Computed values

PBEsol on HSE06 geometries gives an O vacancy (charge +2; 2.2 Å into the amorphous InGaZnO4 from the interface; nearest its centre are Zn at 2.0 Å, Ga at 2.0 Å and O at 2.1 Å) in a stack of amorphous SiO2 on amorphous InGaZnO4 (remark: atoms' shifts narrowly missed their lab check; one small model of the interface; includes a wider rearrangement of the stack; an unsure alignment; the defect has rebonded away from its first site) a defect-induced initial-state ΔEB(O 1s) for one atom at a distance of 2.7 Å from the defect center of 0.09 eV, a defect-induced initial-state ΔEB(O 1s) for one atom at a distance of 2.8 Å from the defect center of -0.34 eV, a defect-induced initial-state ΔEB(O 1s) for one atom at a distance of 3.1 Å from the defect center of -0.78 eV, a defect-induced initial-state ΔEB(O 1s) for one atom at a distance of 3.3 Å from the defect center of -0.08 eV, an initial-state In 3d BE shift due to the defect for the atom with the lower of 2 distinct values 3.3 Å from its center of 0.36 eV and a defect-induced In 3d BE shift without final-state effects (one atom 3.3 Å from the defect center, higher signed value of the 2 site types there) of 0.52 eV.

PBEsol on r²SCAN geometries predicts that an O vacancy (2.0 Å into the amorphous Al2O3 from the electrode's outer plane; nearest its centre are Al at 2.0 Å, O at 2.1 Å and Ta at 2.2 Å) in a stack of TaN(001)/a-Al2O3/TaN(001) stack with 4.8 extra O atoms per nm² (remark: atoms' shifts narrowly missed their lab check; one small model of the interface; the stack has a lower, rebuilt form; includes a wider rearrangement of the stack) has a defect-induced initial-state ΔEB(O 1s) for one atom at a distance of 2.8 Å from the defect center of 0.40 eV, a defect-induced initial-state ΔEB(N 1s) for one atom at a distance of 2.9 Å from the defect center of 0.38 eV, a defect-induced initial-state ΔEB(O 1s) for one atom at a distance of 3.0 Å from the defect center of -0.64 eV, a defect-induced initial-state ΔEB(Al 2p) for one atom at a distance of 3.0 Å from the defect center of 0.28 eV, a defect-induced initial-state ΔEB(N 1s) for one atom at a distance of 3.1 Å from the defect center of -0.15 eV and an initial-state O 1s BE shift due to the defect for the atom with the lower of 2 distinct values 3.1 Å from its center of 0.09 eV.

PBEsol on HSE06 geometries predicts that interstitial H (charge +1; 1.3 Å into the GaN from the interface at the Ga face (0001) of GaN; nearest its centre are H at 0.0 Å, N at 1.0 Å and Ga at 2.1 Å) in a stack of Al2O3/GaN(0001) (remark: atoms' shifts narrowly missed their lab check; one small model of the interface; the glass has partly ordered) has a defect-induced initial-state ΔEB(O 1s) for one atom at a distance of 2.6 Å from the defect center of 0.74 eV, a defect-induced initial-state ΔEB(N 1s) for one atom at a distance of 2.7 Å from the defect center of 0.49 eV, a defect-induced initial-state ΔEB(N 1s) for one atom at a distance of 3.0 Å from the defect center of 0.35 eV, an initial-state Ga 2p BE shift due to the defect for the atom with the lower of 2 distinct values 3.3 Å from its center of 0.32 eV, a defect-induced Ga 2p BE shift without final-state effects (one atom 3.3 Å from the defect center, higher signed value of the 2 site types there) of 0.38 eV and a defect-induced initial-state ΔEB(N 1s) for one atom at a distance of 3.3 Å from the defect center of 0.33 eV.

PBEsol on HSE06 geometries predicts that an O vacancy (charge +2; 5.2 Å into the amorphous SiO2 from the interface; nearest its centre are Si at 2.2 Å, O at 2.2 Å and O at 2.3 Å) in a stack of SiO2 film on Si3N4 (remark: atoms' shifts narrowly missed their lab check; one small model of the interface) has a defect-induced initial-state ΔEB(O 1s) for one atom at a distance of 2.9 Å from the defect center of 1.55 eV, a defect-induced initial-state ΔEB(O 1s) for one atom at a distance of 3.0 Å from the defect center of 1.21 eV, a defect-induced initial-state ΔEB(Si 2p) for one atom at a distance of 3.1 Å from the defect center of 1.39 eV, a defect-induced initial-state ΔEB(O 1s) for one atom at a distance of 3.2 Å from the defect center of 2.56 eV, a defect-induced initial-state ΔEB(Si 2p) for one atom at a distance of 3.6 Å from the defect center of 1.64 eV and a defect-induced initial-state ΔEB(O 1s) for one atom at a distance of 3.7 Å from the defect center of 1.15 eV.

PBEsol on HSE06 geometries gives an O vacancy (charge +2; 0.8 Å into the β-Ga2O3 from the interface; nearest its centre are O at 1.9 Å, Ga at 2.2 Å and Ga at 2.3 Å) in a stack of amorphous Al2O3 on β-Ga2O3(-201) (remark: atoms' shifts narrowly missed their lab check; one small model of the interface; the glass has partly ordered; includes a wider rearrangement of the stack) a defect-induced O 1s BE shift without final-state effects (one atom 2.8 Å from the defect center, higher signed value of the 2 site types there) of 0.76 eV, an initial-state O 1s BE shift due to the defect for the atom with the lower of 2 distinct values 2.9 Å from its center of 0.42 eV, a defect-induced O 1s BE shift without final-state effects (one atom 2.9 Å from the defect center, higher signed value of the 2 site types there) of 0.58 eV, a defect-induced initial-state ΔEB(O 1s) for one atom at a distance of 3.0 Å from the defect center of 0.70 eV, a defect-induced initial-state ΔEB(Al 2p) for one atom at a distance of 3.0 Å from the defect center of 0.53 eV and a defect-induced initial-state ΔEB(O 1s) for one atom at a distance of 3.1 Å from the defect center of 0.46 eV.

PBEsol on HSE06 geometries predicts that interstitial H (charge -1; 2.9 Å into the amorphous HfO2 from the interface; nearest its centre are H at 0.0 Å, Hf at 1.9 Å and Hf at 2.1 Å) in a stack of amorphous HfO2/amorphous SiO2 heterostructure (remark: atoms' shifts narrowly missed their lab check; one small model of the interface; includes a wider rearrangement of the stack) has a defect-induced initial-state ΔEB(O 1s) for one atom at a distance of 3.4 Å from the defect center of 0.03 eV, a defect-induced initial-state ΔEB(Hf 4f) for one atom at a distance of 3.4 Å from the defect center of -0.35 eV, an initial-state O 1s BE shift due to the defect for the atom with the lower of 2 distinct values 3.6 Å from its center of -0.39 eV and a defect-induced O 1s BE shift without final-state effects (one atom 3.6 Å from the defect center, higher signed value of the 2 site types there) of -0.19 eV.

PBEsol on r²SCAN geometries gives C on O's site (1.0 Å outside the electrode's outer plane; nearest its centre are C at 0.0 Å, O at 1.4 Å and N at 1.4 Å) in a stack of monoclinic HfO2(010) between TiN(001) electrodes with 7.5 more O per nm² (remark: atoms' shifts narrowly missed their lab check; one small model of the interface; includes a wider rearrangement of the stack; atoms move off their sites) a defect-induced initial-state ΔEB(O 1s) for one atom at a distance of 3.2 Å from the defect center of 0.20 eV, a defect-induced initial-state ΔEB(O 1s) for one atom at a distance of 3.3 Å from the defect center of 0.10 eV, a defect-induced initial-state ΔEB(Ti 2p) for one atom at a distance of 3.4 Å from the defect center of 0.06 eV and a defect-induced initial-state ΔEB(N 1s) for one atom at a distance of 3.4 Å from the defect center of 0.26 eV.

PBEsol on HSE06 geometries gives interstitial H (charge -1; 1.2 Å into the amorphous SiO2 from the interface; nearest its centre are H at 0.0 Å, O at 1.0 Å and C at 1.7 Å) in a stack of 4H-SiC(1-100) with an overlayer of SiO2 (remark: atoms' shifts narrowly missed their lab check; one small model of the interface; its carriers may lie in a trap of the stack's own; the H stays a proton, with its electrons on the stack's own atoms) a defect-induced initial-state ΔEB(O 1s) for one atom at a distance of 1.0 Å from the defect center of -2.11 eV, a defect-induced initial-state ΔEB(C 1s) for one atom at a distance of 1.7 Å from the defect center of -3.21 eV, a defect-induced initial-state ΔEB(Si 2p) for one atom at a distance of 2.2 Å from the defect center of -0.99 eV, a defect-induced initial-state ΔEB(Si 2p) for one atom at a distance of 2.5 Å from the defect center of -0.85 eV, a defect-induced initial-state ΔEB(Si 2p) for one atom at a distance of 2.6 Å from the defect center of -0.71 eV and a defect-induced initial-state ΔEB(O 1s) for one atom at a distance of 2.7 Å from the defect center of -0.72 eV.